Calculated properties

Q: What does DFT-PBEsol give for P_N (site 1 of 6) in Al3B4N6As in R3m (with 16.7% phosphorus)?
A: The density of states within about 0.4 eV of the Fermi energy is 0.051 states/eV per atom.

Q: What does BEEF-vdW give for P_N (site 4 of 5) in Hf8CN5 in P1 (1 in every 10 substituted) (remark: doubtful: it includes the strain energy of another functional's geometry)?
A: The substitutional energy is 2.50 eV.

Q: What does r2SCAN+D3(BJ)-ATM give for MoW4S6Te4 in Cm?
A: The hole effective mass mh* harmonically averaged over directions is 1.046 mₑ.

Q: What does DFT (r2SCAN) give for TlLi2AsS4 in I-42m?
A: The C44 is 12.33 GPa, the VRH Poisson's ratio is 0.299, the polycrystalline longitudinal sound velocity is 3.596 km/s, the transverse elastic wave velocity in the polycrystal is 1.925 km/s and the Debye characteristic temperature from elastic data is 226.0 K.

Task: estimate the hybrid DFT (HSE06) result for PdSrSb(11-20) surface in P63/mmc (slab thickness = 6.7 Å) (remark: doubtful: it includes the strain energy of another functional's geometry).
Answer: surface energy per unit area 0.92 J/m²

Task: estimate the SCAN+rVV10 result for PdSr2(1 0 0) surface in I4/mcm (slab thickness = 3.7 Å).
Answer: work function 2.49 eV

Q: What does MS0 give for Al2Ga3Y in P-3m1?
A: The density of states within about 0.2 eV of the Fermi energy is 0.200 states/eV per atom.

Q: What does r2SCAN+rVV10 give for neutral Ga_Al (site 3 of 3) in Al3GaIn3N7 in Cm (42-atom simulation cell)?
A: The theoretical largest energy gap near the Fermi level is 1.332 eV and the theoretical energy gap between occupied and unoccupied states is 1.332 eV.

Task: estimate the DFT (r2SCAN) result for Zn4S2SeTe in P3m1.
Answer: unit cell dimension a 3.987 Å and lattice constant c 26.18 Å

Task: estimate the vdW-DF2 result for neutral Ca_Pb in Pb2PtCaO6 in Cmmm (30-atom simulation cell).
Answer: density of states within about 0.4 eV of the Fermi energy 0.506 states/eV per atom

Q: What does HSE12s+SOC give for neutral V_Se (site 1 of 2) in a sheet of ReSeTe (36-atom simulation cell)?
A: The theoretical largest energy gap near the Fermi level is 0.804 eV and the theoretical energy gap between occupied and unoccupied states is 0.804 eV.

Task: estimate the DFT (LDA) result for Co3IrNb2(10-10) surface in P63/mmc (slab thickness = 12.3 Å).
Answer: density of states within about 0.2 eV of the Fermi energy 1.302 states/eV per atom

Task: estimate the MACE-MPA-0 (machine-learned potential) result for Se_Te (site 2 of 6) in a sheet of Bi5SbS3Te6 (1 in every 12 substituted).
Answer: substitutional energy -0.41 eV

Task: estimate the DFT (r2SCAN) result for WZn2O4(0 0 1) surface in C2/c (slab thickness = 8.7 Å) (remark: doubtful: the cells may differ in a second way, such as a distortion that only some of them made, so their differences needn't come from the stated change).
Answer: ionisation energy 5.33 eV

Q: What does r2SCAN+D3(BJ)-ATM give for CaRbF3(1 0 0) surface in P4/mbm (slab thickness = 12.5 Å)?
A: The surface energy per unit area is 0.66 J/m².

Q: What does hybrid DFT (HSE06) give for neutral V_Se (site 1 of 2) in a sheet of HBiSe2O6 (30-atom simulation cell)?
A: The separation of the outermost nuclei along the surface normal is 5.211 Å, the mean outward relaxation of the nearest neighbours around the defect is -0.359 Å and the maximum atomic displacement in the host lattice is 1.354 Å.